Simulation summary

| formula | symmetry | case | method | energy of substitution [eV] |
|---|---|---|---|---|
| Pd5Hf3 | P4/mmm | Zn at the Pd position (site 2 of 3), 1 of 20 replaced | PBEsol | 0.70 |